| crystal | space group | system | theory | remark | mean phonon-defect scattering rate (2 THz) [ns⁻¹] | mean phonon-defect scattering rate (3 THz) [ns⁻¹] | mean phonon-defect scattering rate (4 THz) [ns⁻¹] | mean phonon-defect scattering rate (6 THz) [ns⁻¹] | mean phonon-defect scattering rate (8 THz) [ns⁻¹] | mean phonon-defect scattering rate (12 THz) [ns⁻¹] |
|---|---|---|---|---|---|---|---|---|---|---|
| 4H-SiC | P63mc | Nb on C's site, 4H polytype, quasi-cubic (k) C site, charge +2, 1 unpaired electron, Nb relaxed off the site, no free-carrier scattering, 1e20 defects/cm³ | PBEsol (partly with r²SCAN force constants) + T-matrix and Boltzmann transport | the same calculation in r2SCAN missed its lab check on dopants that give free carriers; the defect's scattering is probably a little low; leaves out scattering by the defect's spin or reorientation; from a small supercell, whose images affect the defect strongly | 1.4 | 13 | 270 | 180 | 210 | 230 |